First-principles data

According to DFT (r2SCAN), Ca5Ti2Sb6 [Pbam] has a volume of 30.3 A^3/atom.
At the r²SCAN+rVV10 level, Al2O2Se [Cmc21] shows a volume of 15.3 A^3/atom.